Computed values

Task: estimate the r2SCAN+U+rVV10 result for TlMnICl2 [P21/m, monoclinic].
Answer: VBM-referenced center of mass of the occupied I 5p partial DOS -1.20 eV, electron occupation of the 3p subshell per chlorine atom 5.6 and VBM-referenced center of mass of the occupied Cl 3p partial DOS -2.60 eV